Calculated properties

Formula  Space group  System  Theory  Remark  Calculated band gap [eV]  measured
PbBi2S4  R-3m, no. 166  -  HSE  -  1.37  -
La3Pt4Ge2  C2/m, no. 12  (001)-oriented surface, film thickness 16.5 Å  BLYP  -  0.00  -
Fe2InGa3Se8  C2, no. 5  -  PBEsol+DMFT  -  0.39  -
Ba2Pt6GeAs  R-3m, no. 166  (11-20)-oriented surface, film thickness 6.7 Å  HSEsol  -  0.00  -
MgGa2SnAs4  I-42m, no. 121  -  B1WC  -  1.19  -
LaPdGaAl  R3m, no. 160  (11-20)-oriented surface, film thickness 4.2 Å  r2SCAN+SOC  -  0.00  -
V6CrRu5  Immm  -  LDA  -  0.00  -
SrPdAgSi2  I-4m2, no. 119  (100)-oriented surface, film thickness 4.3 Å  HSE  -  0.00  -
Ni3AuBi8  R-3, no. 148  (0001)-oriented surface, film thickness 11.2 Å  HISS  -  0.00  -
MgZnNa4Si2Se8  Amm2  -  r²SCAN  -  1.64  -
HfSeTe  P21/m, no. 11  freestanding sheet, 2 monolayers  HSEsol  -  0.35  -
C14 Nb2Ni3Si  -  (10-10)-oriented surface, film thickness 12.5 Å  HSE  -  0.00  -
Cd3Zn3Se5Te  Cm, no. 8  -  HSE  -  1.67  -
Co5GaBC  Imm2, no. 44  -  HSE  doubtful: it relaxed to a cell whose proportions differ from the given one's by over 8%  0.00  -
NbV2Mo  P4/mmm, no. 123  -  r2SCAN+SOC  -  0.00  -
Ti3In2  -  (10-11)-oriented film, slab thickness ca. 8 Å, Miller indices {411} referred to the underlying cubic lattice  r²SCAN  -  0.00  -
imiterite Ag2HgS2  -  (100)-oriented surface, film thickness 11.6 Å  HSE  -  1.72  -
MgCd4O5  I4/m, no. 87  (001)-oriented surface, film thickness 6.9 Å  HSE12  -  2.02  -
ScSeCl  Pmmn  sheet, 1 layer  HISS  -  2.84  -
AgCu5  Cmmm, no. 65  (010)-oriented surface, film thickness 21.9 Å  HISS  -  0.00  -
HfSe2  R-3m  -  r2SCAN+D3(BJ)  -  0.71  HfSe2 (P-3m1): band gap 1.13 eV (n-type)
Cd2Hg2ZnSe5  I-4m2, no. 119  (100)-oriented surface, film thickness 4.2 Å  HISS  -  2.51  -
Sb2SSeTe  C2/m  -  r2SCAN+D3(BJ)  -  0.00  -
Fe2Pd3Au  P4/mmm, no. 123  (110)-oriented surface, film thickness 7.7 Å  HSE  -  0.00  -